With DFT (r2SCAN), we obtain for yttrium-site lanthanum (LaY) in Mg2YPd3 in P4/mmm, No. 123 (substitution level 1/4) a density of states N(E) averaged over approximately E_F ± 0.4 eV of 0.424 states/eV per atom.
With hybrid DFT (HSE06), we obtain for oxygen-site chlorine (ClO) (site 1 of 2) in TaTi2O6 in P42/mnm, No. 136 (substitution level 1/24) (remark: doubtful: it includes the strain energy of another functional's geometry) an energy of substitution of 3.75 eV.
With hybrid DFT (HSE06), we obtain for boron-site aluminum (AlB) in In4GaBAs6 in P1, No. 1 (substitution level 1/4) (remark: doubtful: it includes the strain energy of another functional's geometry) an energy of substitution of -3.02 eV.
Calculations on the neutral selenium self-interstitial (Se_i) in ordered MoReS3.5Se0.5 in Pm, No. 6 (supercell size: 24 atoms) with rVV10 (remark: doubtful: the cells may differ in a second way, such as a distortion that only some of them made, so their differences needn't come from the stated change) yield a density of states N(E) averaged over approximately E_F ± 0.4 eV of 0.385 states/eV per atom.